Simulation summary

Tl₂ZnZrS₄ [C2/m] by GGA-PBE => minimum distance from Tl to its nearest neighbors 3.008 angstrom, d_max from Tl to its first coordination shell 3.726 angstrom
Tl₃SbTe₃ [R3m], under +4.5% shear between [0001] and [112̄0] by GGA-PBEsol (remark: doubtful) => minimum distance from Tl to its nearest neighbors 3.267 angstrom, d_max from Tl to its first coordination shell 3.336 angstrom